DFT results

At the PBEsol level, L12-ordered Au3Cu (remark: doubtful) shows a D(E) averaged from about 0.2 eV below to about 0.2 eV above E_F of 0.249 states/eV per atom.

According to PBEsol, ordered InSe0.75S0.25 (Pm-3m) has a D(E) averaged from about 0.2 eV below to about 0.2 eV above E_F of 0.507 states/eV per atom.

According to SCAN, Ti4H5 (P-42m) (-3% isotropic strain within the (001) plane) has a D(E) averaged from about 0.2 eV below to about 0.2 eV above E_F of 0.535 states/eV per atom.

At the PBE level, MnPtCoNi5 (Pmmm) shows a D(E) averaged from about 0.2 eV below to about 0.2 eV above E_F of 1.241 states/eV per atom, a near-E_F spin polarization of -39.58 % and a maximum local spin moment of 3.105 μ_B.

At the PBE level, YCo2Si2 (I4/mmm) shows a D(E) averaged from about 0.2 eV below to about 0.2 eV above E_F of 0.582 states/eV per atom.

According to PBE+D3(BJ), TiTaSnSe6 (P3m1) (at p = 4 GPa) has a D(E) averaged from about 0.2 eV below to about 0.2 eV above E_F of 0.341 states/eV per atom.

At the PBE level, IrCoNi2Si4 (Pm) (on the lattice of IrPdNi2Si4) shows a D(E) averaged from about 0.2 eV below to about 0.2 eV above E_F of 0.364 states/eV per atom.

At the RPBE level, ScZrTaV (Pmm2) shows a D(E) averaged from about 0.2 eV below to about 0.2 eV above E_F of 1.048 states/eV per atom and an average electron speed at the Fermi level of 3.146 10⁵ m/s.

According to PBE, ordered Sr0.5Ca0.5RuO3 (I-42m) (+3% axial strain in the [100] direction) has a D(E) averaged from about 0.2 eV below to about 0.2 eV above E_F of 0.509 states/eV per atom, a near-E_F spin polarization of -42.21 %, a maximum local spin moment of 1.313 μ_B, a strain-induced change in total energy of 5.205 meV atom⁻¹ and a longitudinal stress in uniaxial tension (+) or compression (−) of 4.700 GPa.

At the LDA level, α-nickel(II) sulfide (P6_3/mmc) (same cell size and shape as NiAs) shows a D(E) averaged from about 0.2 eV below to about 0.2 eV above E_F of 0.829 states/eV per atom, an average electron speed at the Fermi level of 3.259 10⁵ m/s and a maximum local spin moment of 0.000 μ_B. As measured, unstrained NiS (B8, P63/mmc) has an ordered moment of 1.5 μB (for Ni, 0 K).

According to PBE, rock-salt ScP (Fm-3m) has a D(E) averaged from about 0.2 eV below to about 0.2 eV above E_F of 0.128 states/eV per atom, a shear modulus (VRH average) of 63.70 GPa, a Young's modulus (Voigt–Reuss–Hill average) of 157.0 GPa, a single-crystal elastic constant C11 of 219.5 GPa, a single-crystal elastic constant C12 of 36.78 GPa and a single-crystal elastic constant C44 of 49.87 GPa.

At the r2SCAN+SOC level, purple plague (Al2Au) shows a D(E) averaged from about 0.2 eV below to about 0.2 eV above E_F of 0.277 states/eV per atom and an average electron speed at the Fermi level of 10.66 10⁵ m/s.

At the LDA level, ordered Hf0.5Ti0.5VSi2 (Pm) shows a D(E) averaged from about 0.2 eV below to about 0.2 eV above E_F of 0.647 states/eV per atom.

At the PBE level, zinc-blende manganese mononitride (+1% isotropic strain within the (110) plane) (remark: doubtful) shows a D(E) averaged from about 0.2 eV below to about 0.2 eV above E_F of 0.540 states/eV per atom.

At the LDA level, NbWTe4 (P-6m2) shows a D(E) averaged from about 0.2 eV below to about 0.2 eV above E_F of 0.562 states/eV per atom.

At the PBE level, α-molybdenum disilicide (at p = 6 GPa) shows a D(E) averaged from about 0.2 eV below to about 0.2 eV above E_F of 0.084 states/eV per atom.